DFT results

Mg6AgGa2 [C2/m] by DFT (r2SCAN) → width of the energy range where the principal components of Re ε differ in sign 0.00 eV, ⟨ε$_2$^inter⟩ (800–2500 nm) 76
Fr$_3$TlAs [Cmcm] by r2SCAN+rVV10 → width of the energy range where the principal components of Re ε differ in sign 0.34 eV, ⟨ε$_2$^inter⟩ (800–2500 nm) 5.4
BaMgCu [P$\bar{6}$2m] by DFT (r2SCAN) → width of the energy range where the principal components of Re ε differ in sign 0.00 eV, ⟨ε$_2$^inter⟩ (800–2500 nm) 36
Zr$_2$Ti$_3$Co$_2$ [C2/m] by DFT (r2SCAN) → width of the energy range where the principal components of Re ε differ in sign 0.00 eV, ⟨ε$_2$^inter⟩ (800–2500 nm) 43